MgZn2Te3 (Cc), (010)-oriented surface, 6.6 Å film | HSE12s | theoretical smallest valence-to-conduction band gap at the same k-point: 2.906 eV
MgCuAs (P3m1), (11-20)-oriented surface, 4.1 Å film | DFT-HSE06 | theoretical smallest valence-to-conduction band gap at the same k-point: 1.314 eV
yttrium trifluoride (P-3c1), (0001)-oriented surface, 6.9 Å film | r2SCAN+SOC | theoretical smallest valence-to-conduction band gap at the same k-point: 8.087 eV
caesium selenide, slab cut parallel to the (010) plane, about 10 Å thick, with Rb for the outermost Cs | DFT-HSE06 | theoretical smallest valence-to-conduction band gap at the same k-point: 2.616 eV
KScSe2, slab cut parallel to the (11-20) plane, about 14 Å thick (on the ordered crystal's own axes) | TASK | theoretical smallest valence-to-conduction band gap at the same k-point: 2.290 eV
SrHOI (Pnma) | TASK | theoretical smallest valence-to-conduction band gap at the same k-point: 6.436 eV
In6HgTe4 (P-1), (110)-oriented surface, 4.0 Å film | HSE12 | theoretical smallest valence-to-conduction band gap at the same k-point: 1.425 eV
TlGeF2Br (P21/m) | TM | theoretical smallest valence-to-conduction band gap at the same k-point: 2.837 eV